Computed values

PBEsol predicts that Zr substituting for Sc in orthorhombic CuSScTe [Pmm2, no. 25] (sublattice concentration 1/8) has a substitution energy of 0.8 eV.
PBEsol gives B substituting for Si (site 5 of 5) in Ge3Si5 [P1] (1 in 20) a substitution energy of 0.7 eV.
MACE-MPA-0 (machine-learned potential) predicts that Mn at a substitutional site in cubic Cu [Fm-3m, no. 225] (sublattice concentration 1/27) has a substitution energy of 0.3 eV.
PBEsol predicts that Al substituting for Mn in cubic perovskite F3KMn [Pm-3m, no. 221] (sublattice concentration 1/8) (remark: doubtful) has a substitution energy of -1.5 eV.